| compound | space group | functional | result |
|---|---|---|---|
| monoclinic CrTiF8 | P21 | r2SCAN+U+rVV10 | calculated density 3.50 g/cc; decomposition energy (negative if stable) 3 meV atom⁻¹ |
| Hf3Pd4P4 | Pm | DFT-r2SCAN | calculated density 9.88 g/cc; decomposition energy (negative if stable) 10 meV atom⁻¹; cohesive energy Ec 5.46 eV per atom; DOS at the Fermi level 0.09 per eV per atom |
| orthorhombic Cu3Sb2 | Pnma | r2SCAN+rVV10 | calculated density 8.22 g/cc; decomposition energy (negative if stable) 28 meV atom⁻¹; cohesive energy Ec 3.57 eV per atom; DOS at the Fermi level 0.30 per eV per atom |
| tetragonal MnFeGa2 | I-4m2 | DFT-r2SCAN | calculated density 7.74 g/cc; decomposition energy (negative if stable) 58 meV atom⁻¹; cohesive energy Ec 3.52 eV per atom; DOS at the Fermi level 0.51 per eV per atom |
| triclinic Ag5SbPON | P1 | r2SCAN+rVV10 | calculated density 7.88 g/cc; decomposition energy (negative if stable) 48 meV atom⁻¹ |
| cubic Na2MoTcO6 | Fm-3m | r2SCAN+U | calculated density 4.86 g/cc; decomposition energy (negative if stable) 58 meV atom⁻¹; DOS at the Fermi level 0.09 per eV per atom |
| trigonal Ba3Cu2Ga | P-3m1 | DFT-r2SCAN | calculated density 4.48 g/cc; decomposition energy (negative if stable) 11 meV atom⁻¹; cohesive energy Ec 2.97 eV per atom; DOS at the Fermi level 0.68 per eV per atom |
| orthorhombic Mn3Co6Ge2P | Immm | DFT-r2SCAN | calculated density 8.53 g/cc; decomposition energy (negative if stable) 32 meV atom⁻¹; cohesive energy Ec 4.41 eV per atom; DOS at the Fermi level 0.25 per eV per atom |